First-principles data

## single silicon atom adsorbed on the Ir/Si-terminated (010) face of IrSi in the MnP structure, ideal cut
PBEsol results
remark: the same calculation in r2SCAN missed its lab check on pure metals' adatoms; the perfect crystal would probably distort at 0 K; this ideal face wouldn't be stable in equilibrium; the crystal distorts easily, so it may depend on the cell; may not be converged with the cell's size
diffusion activation energy Q = E_f + Em along [100], stoichiometric crystal at 300 °C: 1.54 eV
total activation energy of diffusion (E_form + E_mig), direction perpendicular to [100], stoichiometric crystal at 300 °C: 1.72 eV